Simulation summary

Q: What does r2SCAN meta-GGA give for Ru6 Sc1 Ti5 (Immm)?
A: The shortest Ti–Ru distance is 2.62 Å and the shortest Sc–Ru distance is 2.70 Å.

Task: estimate the r2SCAN meta-GGA result for Ag7 Mg1 Zn5 (Imm2).
Answer: first-neighbor distance r(Zn–Zn) 2.54 Å, shortest Ag–Zn distance 2.64 Å, first-neighbor distance r(Ag–Ag) 2.77 Å and shortest Mg–Ag distance 3.12 Å

Task: estimate the r2SCAN meta-GGA result for Ga4 La2 Pt1 Rh3 (P-4m2).
Answer: shortest Rh–Ga distance 2.51 Å, shortest Pt–Ga distance 2.52 Å and shortest La–Ga distance 3.27 Å

Task: estimate the r2SCAN+rVV10 result for Na6ZnBr6Cl2 (Fm-3m).
Answer: shortest Zn–Br distance 2.65 Å and shortest Na–Cl distance 2.87 Å